Computed values

Within DFT-LDA, the (10-10) surface of ZrTa2 (P63/mmc) (4.8 Å film) is found to have a work function of 3.43 eV.
A (101) thin film of lanthanum titanium nitride La3Ti2N6 (~8 Å thick, indexed on the ordered crystal's axes) was studied in DFT (PBEsol), where its work function equals 4.05 eV.
Within r2SCAN meta-GGA, the (110) surface of titanium tantalum niobium nitride TiTaNb2N4 (P4mm, No. 99) (10.8 Å slab) (remark: doubtful) is found to have a work function of 2.87 eV.
Within HSE06 hybrid DFT, a (110) film of Co2AlSi (about 8 Å thick (on the ordered crystal's own axes), with In for the outermost Al) (remark: doubtful) is found to have a work function of 4.36 eV.